First-principles data

monoclinic In4AuAg2 (C2/m) by PBEsol -> mean bond length between the Ag site and its 8 nearest neighbours 2.845 angstrom